Calculated properties

formula, symmetry, theory, result
Ga2PtZr2, "P4/mbm, tetragonal", r²SCAN, unscreened Drude plasma energy 2.33 eV; smallest eigenvalue of the unscreened plasma frequency tensor 2.03 eV; energy of the lowest plasmon mode 15.06 eV; percentage of solar radiation absorbed by an opaque slab 49 %; luminous transmittance of a 10 nm thick film 20 %; energy width ΔE of the hyperbolic window 0.00 eV
Ca2Ga3Ge, "Cm, monoclinic", r²SCAN, unscreened Drude plasma energy 3.62 eV; smallest eigenvalue of the unscreened plasma frequency tensor 3.05 eV; energy of the lowest plasmon mode 13.51 eV; percentage of solar radiation absorbed by an opaque slab 43 %; luminous transmittance of a 10 nm thick film 20 %; energy width ΔE of the hyperbolic window 0.00 eV
Al19Co6Pr2, "C2/m, monoclinic", r²SCAN, unscreened Drude plasma energy 2.21 eV; smallest eigenvalue of the unscreened plasma frequency tensor 1.23 eV; energy of the lowest plasmon mode 16.30 eV; percentage of solar radiation absorbed by an opaque slab 46 %; luminous transmittance of a 10 nm thick film 21 %; energy width ΔE of the hyperbolic window 0.00 eV
C4Dy4Ni13, "Cmmm, orthorhombic", r²SCAN, unscreened Drude plasma energy 2.11 eV; smallest eigenvalue of the unscreened plasma frequency tensor 1.88 eV; energy of the lowest plasmon mode 13.98 eV; −Re(ε)/Im(ε) at a wavelength of 633 nm 0.06; percentage of solar radiation absorbed by an opaque slab 44 %; luminous transmittance of a 10 nm thick film 27 %